compound & system & theory & distance between the central Sr atom and a coordinating F atom [Å] & angle F-Sr-F [deg] \\
\hline
gaseous SrF2⁻ & doublet, anion of: strontium difluoride & ωB97X-D3(BJ) & 2.199 & 117 \\